Simulation summary

We ran r²SCAN+rVV10, for its lowest face on BaNi2Sn2 in C2/m and found that its surface formation energy per unit area is 0.83 J/m² and its Φ is 3.54 eV. When a monoclinic AlGaO3(100) slab is calculated with r²SCAN, the ionization potential (IP) is 7.11 eV. We ran a learned potential, on slabs that it relaxed and DFT didn't on NbCoBa4O8 in Cmmm and found that its Wulff-averaged surface energy from slabs optimized by a machine learning interatomic potential without DFT relaxation is 0.82 J/m², its relative area of the predominant {hkl} family on the equilibrium crystal shape (ECS), from MLIP-optimized slabs without DFT reoptimization is 39 %, its flatness of the Wulff construction from slabs optimized with a machine-learned interatomic potential and not with DFT is 1.42, its equilibrium morphology elongation (slabs optimised with an ML potential, not with DFT) is 1.086 and its Wulff shape sphericity (MLIP-relaxed slabs, no DFT relaxation) is 0.89. We ran r²SCAN on Heusler AlNbCo2 and found that its enthalpy of formation is -0.46 eV atom⁻¹. When SrMn4O8 in C2/m is calculated with r²SCAN, the highest magnetic moment on any atom is 3.22 μB, the μ_0M is 0.00 T and the ferromagnetic stabilization energy relative to the lowest competing magnetic order is -16 meV per magnetic atom. When ordered AgInTe1.5S0.5 in C2 is calculated with r²SCAN with spin-orbit coupling, the bandgap computed using r2SCAN with SOC is 0.52 eV. We ran r²SCAN on an In4NiMg(110) slab in I4/mcm (NSP calculation) and found that its γ_surf is 0.62 J/m². We ran r²SCAN on Zr5Tm in P-62m and found that its density is 7.11 g/cc, its energy above the convex hull of competing phases is 17 meV/atom and its N(E_F) is 0.64 per eV per atom. When SnAg3Mg in Cmcm is calculated with r²SCAN+rVV10, the magnetic moment is 0.00 Bohr magnetons per atom. When a PbBa2Sb2O8(10-11) slab in R-3m is calculated with r²SCAN (remark: perhaps lowered by a distortion), the γ_surf is 0.74 J/m². When beta-NaFeO2-type magnesium silicon nitride is calculated with r²SCAN+rVV10, the density is 3.17 g/cc, the energy above the convex hull of competing phases is -216 meV/atom and the cohesive energy is 5.48 eV atom⁻¹. In experiments on MgSiN2 (Pna21), the density is 3140 kg/m³ (ceramic, 300 K). We ran r²SCAN+rVV10 on Bi31Ca16SbO64 in Cm and found that its enthalpy of formation is -1.90 eV atom⁻¹. When Ba5B3O9F in Pnma is calculated with r²SCAN, the density is 5.02 g/cc, the energy above the convex hull of competing phases is -16 meV/atom and the cohesive energy is 6.21 eV atom⁻¹. When VMg2O3 in Immm is calculated with HSE, the magnetic moment is 0.00 Bohr magnetons per atom. We ran r²SCAN on a Mo4VSi3(001) slab in I4/mcm and found that its γ_surf is 2.49 J/m². We ran r²SCAN on an isolated Mo impurity in Co7Fe3 in C2/m and found that its enthalpy of solution of Mo is 1.05 eV, its heat of solution of molybdenum at its solubility limit is 1.05 eV and its Mo-induced volume change per dopant atom is 4.9 Å^3. When an In15PdIr32B32(021) slab in C2/m is calculated with r²SCAN, the γ_surf is 1.73 J/m². When the S interstitial in BiYO3 in R3c is calculated with r²SCAN, against HSE06's band edges, the donor ionization energy ΔE_D from the conduction band edge is 2.41 eV, the acceptor ionization energy is 2.31 eV and the deepest defect level measured from the nearest band edge is 2.00 eV. When a ZrHfO(010) slab in P21/c is calculated with r²SCAN, the work function φ is 4.12 eV. We ran r²SCAN+U+rVV10 on Magnéli phase trivanadium pentoxide in P2/c and found that its enthalpy of formation is -2.53 eV atom⁻¹. Experiment gives it a formation enthalpy of -1933 kJ/mol (298 K). We ran r²SCAN on Ga3RhU2 in Cm and found that its highest magnetic moment on any atom is 2.36 μB, its μ_0M is 0.54 T, its magnitude of the spin polarisation P at the Fermi energy is 34 % and its ferromagnetic stabilization energy relative to the lowest competing magnetic order is 6 meV per magnetic atom. When an isolated Mo impurity in Nb8Ta in I4/mmm is calculated with r²SCAN, the enthalpy of solution of Mo is -0.26 eV, the heat of solution of molybdenum at its solubility limit is 0.20 eV and the Mo-induced volume change per dopant atom is -2.8 Å^3. We ran r²SCAN on GaLaTe2 in R-3m and found that its magnetic moment is 0.00 Bohr magnetons per atom. We ran HSEsol on Mg8Cd15BeSe16S8 in P1 and found that its enthalpy of formation is -0.99 eV atom⁻¹.